Computed values

| Compound | Symmetry | Theory | Remark | Result |
|---|---|---|---|---|
| monoclinic ordered Sr2Se0.5S2.5 | Cm | r2SCAN+D3(BJ)-ATM | without LO-TO splitting | top zone-centre optical mode 413 cm-1 |
| rhombohedral Hg6CdS7 | R3m | PET-MAD-S 1.6 (machine-learned potential) | - | cell volume per atom 26.0 A^3/atom |
| monoclinic ordered K1.5Na1.5H2F | Cm | r2SCAN+D3(BJ) | - | mh* (harmonic average over directions) 5.627 m_e |
| rhombohedral Mo4Zr | R-3m | PET-OMat-S (machine-learned potential) | - | formation energy per atom -0.02 eV atom⁻¹ |